Simulation summary

PET-MAD-S 1.6 (machine-learned potential) gives KTaF6 (space group P42/mcm) a shear modulus (Hill average) of 3.34 GPa, a Young's modulus (Hill average) of 9.57 GPa, an elastic constant C11 of 31.15 GPa, an elastic constant C12 of 25.90 GPa, an elastic constant C13 of 18.11 GPa and an elastic constant C33 of 32.90 GPa.

PBEsol gives Ni3Ru (space group Pm-3m, no. 221) (on the lattice of RuPd3) a magnetic moment of 1.1 μB/atom.

SevenNet-l3i5 (machine-learned potential) gives CuAu5 (space group P-62m, no. 189) a formation energy of 0.0 eV/atom.

HSE12 predicts that ordered PtGe0.5Sn0.5 (space group Pmma, no. 51) has a density of states within about 0.4 eV of the Fermi level of 0.305 states/eV per atom.